{"formula": "Pd₃AgCu₂", "sg": "P3̄m1", "case": "V(Ag)⁰ defect, vs. pure elements, 54 atoms/cell", "xc": "GGA-PBEsol", "formation energy [eV]": 0.91}
{"formula": "TaNb₅P₆", "sg": "C2", "case": "Hᵢ⁰ defect, vs. pure elements, 36 atoms/cell", "xc": "PET-OMAD-S (machine-learned potential)", "formation energy [eV]": -0.12}
{"formula": "CaPdGa₁₁", "sg": "P1̄", "case": "V(Ga)⁰ defect (7-fold site), vs. pure elements, 26 atoms/cell", "xc": "r²SCAN", "formation energy [eV]": -0.34}
{"formula": "PtZn₂Al", "sg": "P6₃/mmc", "case": "V(Al)⁰ defect, vs. pure elements, 32 atoms/cell", "xc": "PET-MAD-S 1.6 (machine-learned potential)", "formation energy [eV]": 1.71}
{"formula": "Ru₃CuAl₄", "sg": "P4/mmm", "case": "Oᵢ⁰ defect, vs. pure elements, 32 atoms/cell", "xc": "SCAN+rVV10", "remark": "doubtful: it includes the strain energy of another functional's geometry", "formation energy [eV]": -1.21}
{"formula": "K₃Ag₃Sb₂", "sg": "R3̄m", "case": "V(Ag)⁰ defect, vs. pure elements, 32 atoms/cell", "xc": "LDA", "remark": "doubtful: it includes the strain energy of another functional's geometry", "formation energy [eV]": 0.99}
{"formula": "In₆Al₇", "sg": "R3̄m", "case": "V(Al)⁰ defect (12-fold site), in the aluminum-rich limit, using a cell of 26 atoms", "xc": "optB86b-vdW", "remark": "doubtful: it includes the strain energy of another functional's geometry", "formation energy [eV]": 0.15}
{"formula": "Na₂Nb₂Se₃S", "sg": "P3m1", "case": "V(S)⁰ defect, vs. pure elements, 32 atoms/cell", "xc": "r²SCAN", "formation energy [eV]": 4.49}
{"formula": "LiAlSi₂O₆", "sg": "C222", "case": "V(O)⁰ defect (3-fold site), vs. pure elements, 40 atoms/cell", "xc": "r²SCAN", "formation energy [eV]": 6.25}
{"formula": "CoNi₃Cu₂Al₆", "sg": "Amm2", "case": "V(Ni)⁰ defect (site 3 of 3), vs. pure elements, 24 atoms/cell", "xc": "r²SCAN", "formation energy [eV]": 1.22}
{"formula": "InNH₅OF₄", "sg": "P1̄", "case": "V(F)⁰ defect (site 3 of 4), vs. pure elements, 24 atoms/cell", "xc": "LDA", "formation energy [eV]": 5.29}
{"formula": "Zr10Ga6C", "sg": "P-31m", "case": "neutral B interstitial, 34-atom cell, from the pure elements", "xc": "GGA-PBEsol", "formation energy [eV]": -1.27}
{"formula": "CsKZnSn", "sg": "Amm2", "case": "V(Cs)⁰ defect, vs. pure elements, 32 atoms/cell", "xc": "PET-OMat-S (machine-learned potential)", "formation energy [eV]": 0.65}
{"formula": "CdHgSSe", "sg": "Cm", "case": "V(Se)⁰ defect (next to 3 Cd and 1 Hg), vs. pure elements, 32 atoms/cell", "xc": "r²SCAN", "formation energy [eV]": 2.10}
{"formula": "Rb2CoNi2S4", "sg": "Fmmm", "case": "neutral Co vacancy, 36-atom cell, from the pure elements", "xc": "r²SCAN+rVV10", "formation energy [eV]": 1.74}
{"formula": "Y7Au2Te2", "sg": "Imm2", "case": "neutral Y vacancy (next to 3 Te), 33-atom cell, from the pure elements", "xc": "GGA-PBEsol", "formation energy [eV]": 2.25}
{"formula": "MgZnHfO₄", "sg": "Imma", "case": "Mg(Hf)⁰ defect, vs. pure elements, 28 atoms/cell", "xc": "optB88-vdW", "remark": "doubtful: it includes the strain energy of another functional's geometry", "formation energy [eV]": 6.87}
{"formula": "NiCu₂Zn₃", "sg": "P3̄m1", "case": "Cu(Zn)⁰ defect (next to 7 Cu and 1 Ni), vs. pure elements, 36 atoms/cell", "xc": "GGA-PBEsol", "remark": "doubtful", "formation energy [eV]": 0.31}
{"formula": "Zr2Br5Cl", "sg": "Amm2", "case": "neutral Cl vacancy, 32-atom cell, from the pure elements", "xc": "HSE06+D3(BJ)", "remark": "doubtful: it includes the strain energy of another functional's geometry", "formation energy [eV]": 4.69}
{"formula": "Au5Ag3In6Sn2", "sg": "Pmm2", "case": "neutral Au-on-In antisite (site 4 of 4), 32-atom cell, from the pure elements", "xc": "r²SCAN", "formation energy [eV]": 0.62}
{"formula": "Nb₂IrRh", "sg": "P4/mmm", "case": "Hᵢ⁰ defect, vs. pure elements, 32 atoms/cell", "xc": "HSE", "remark": "doubtful: it includes the strain energy of another functional's geometry", "formation energy [eV]": -0.17}
{"formula": "ScRh₄Ga₃", "sg": "R3̄m", "case": "Sc(Rh)⁰ defect (14-fold site), vs. pure elements, 32 atoms/cell", "xc": "HSE", "remark": "doubtful: it includes the strain energy of another functional's geometry", "formation energy [eV]": 1.51}
{"formula": "TeBr₄", "sg": "C2/c", "case": "V(Br)⁰ defect (2-fold site), in the tellurium-rich limit, using a cell of 30 atoms", "xc": "r²SCAN+rVV10", "remark": "doubtful: it includes the strain energy of another functional's geometry", "formation energy [eV]": 1.01}
{"formula": "YRuPO", "sg": "P4/nmm", "case": "neutral O vacancy, 32-atom cell, from the pure elements", "xc": "MACE-MPA-0 (machine-learned potential)", "formation energy [eV]": 5.51}